Simulation summary

Compound  Space group  System  Functional  Calculated energy gap [eV]  measured
Li4UO5  I4/m  (110) surface, 14.2 Å film  TASK  2.5  -
Na2ThAs2  P-3m1  -  HSE06 hybrid DFT  1.8  -
Sr2Cu  I4/mmm  -  DFT-LDA  0.0  -
TiTe5  Cmcm  -  HSE06+D3(BJ)  0.0  -
WRh2Cu  I4/mmm  (100)-oriented surface, d_slab = 7.7 Å  HSE06 hybrid DFT  0.0  -
Ti5In2Bi  I4/mmm  (100)-oriented surface, d_slab = 6.3 Å  r2SCAN meta-GGA  0.0  -
SrCaMgP2  -  (110) thin film, ~8 Å thick, indexed on the ordered crystal's axes, outermost Ca replaced by Hg  DFT (PBEsol)  0.8  -
BaAu2Ga2  I4/mmm  (100)-oriented surface, d_slab = 9.1 Å  WC  0.0  -
LaZr2Ga2  I4/mmm  -  HSE06 hybrid DFT  0.0  -
V2Ni3  Cmcm  (001)-oriented surface, d_slab = 8.2 Å  r²SCAN+rVV10  0.0  -
Hg3Zn3Se4Te2  Cm  -  HSE06 hybrid DFT  0.8  -
Ir2Pd3  R-3m  (10-11)-oriented surface, d_slab = 7.1 Å  HSE06 hybrid DFT  0.0  -
WCo5  P-62m  (10-10)-oriented surface, d_slab = 3.8 Å  PBEsol+DMFT  0.0  -
ScRuNiZn  F-43m  (110) surface, 8.6 Å film  HISS  0.0  -
Ag2BrCl3  Pm  freestanding sheet, 3-layer slab  v2-sregTM  0.0  -
Zr6SiSb2  P-62m  (10-10)-oriented surface, d_slab = 13.0 Å  DFT (PBEsol)  0.0  -
TiTaAlN  P-6m2  (11-20) surface, 6.0 Å film  HSE12s+SOC  0.0  -
EuHg  Pm-3m  (110)-oriented surface, d_slab = 5.4 Å  r2SCAN meta-GGA  0.0  -
Ag2CuSbTe4  I-42m  (100)-oriented surface, d_slab = 6.2 Å  HSE06 hybrid DFT  0.0  -
Sc2TeSe  R-3m  -  HISS  0.0  -
Ba2Ca2Sn2As3P  Cm  -  r2SCAN meta-GGA  0.8  -
PbMgAsO4Cl  C2/c  -  HSE06 hybrid DFT  4.3  -
L10 CoNi  -  -  DFT (PBEsol)  0.0  -
Hf2Pt3Ni3  Pmmm  -  WC  0.0  -
antifluorite Mg2Ge  -  -  HISS  0.7  band gap = 0.53 eV (300 K, indirect)
Hf6FeNi  Fmmm  -  SOGGA  0.0  -
NaMgSb  P4/nmm  (101) surface, 11.8 Å film  WC  0.6  -
Ta2Mo4C5  P1  -  HSE06 hybrid DFT  0.0  -
CaRhZn2  Cmcm  -  HSE06 hybrid DFT  0.0  -
TiCo2Al2  R3m  -  PBEsol+DMFT  0.0  -
RbNaTlBi  R3m  (11-20)-oriented surface, d_slab = 5.3 Å  TM  0.7  -
BeP2  P41212  -  HSEsol  2.0  -